Calculated properties

- monoclinic La2CuPtO6 (space group C2/m): r²SCAN+U atomic volume 12.6 Å3/atom